According to RPBE//r2SCAN+rVV10, a neutral Te atom on Ge's site in clean Ge(001)-2x1 (1.28 nm² cell) (remark: r2SCAN+rVV10 missed its lab check; includes a rearrangement of the surface; may include the trapping of the dopant's carrier; the dopant has lost some of that site's bonds) has an energy of the atom in the fourth layer under a dimer row relative to the ninth layer of -0.75 eV.